Computed values

compound	method	remark	result
a-InGaZnO (In:Ga:Zn = 3:1:2) with one O atom replaced by F	HSE06 (relaxed in HSE06)	a learned potential made the glass; not checked against measurements; a lower hop is often missed; one hop doesn't show how mobile it is; the sites that gave a value needn't be typical	standard deviation over sites of the lowest single-hop barrier (charge +1, F moves to another place) 0.53 eV
Ga(CH₃)₃ + CH₃CH(CH₃)OH → Ga(CH₃CH(CH₃)O)(CH₃)₂ + CH₄ (protonolysis, gas phase)	transition-state theory with Eckart tunneling on ωB97M-V//ωB97X-D3(BJ)	this method missed its lab check on rates	log10 of the reaction probability per collision (100 °C, high-pressure limit) -9.9; log10 of the reaction probability per collision (200 °C, high-pressure limit) -9.2; log10 of the reaction probability per collision (300 °C, high-pressure limit) -8.6; log10 of the reaction probability per collision (400 °C, high-pressure limit) -8.2